DFT results

We ran r²SCAN on D03 YMg3 and found that its mean Bader charge (Y) is 0.86 e and its mean Bader charge (Mg) is -0.29 e.
We ran r²SCAN on Na2PdPtIn4 (Amm2) and found that its mean Bader charge (Na) is 0.81 e, its mean Bader charge (Pd) is -1.01 e, its mean Bader charge (Pt) is -1.37 e and its mean Bader charge (In) is 0.19 e.
We ran r2SCAN+rVV10 on Br6 Cs2 Re1 (Fm-3m) and found that its mean Bader charge (Cs) is 0.85 e, its mean Bader charge (Re) is 1.49 e and its mean Bader charge (Br) is -0.53 e.
When Mn2NbSe6 (C2/m) is calculated with r2SCAN+rVV10, the mean Bader charge (Mn) is 1.15 e, the mean Bader charge (Nb) is 1.72 e and the mean Bader charge (Se) is -0.67 e.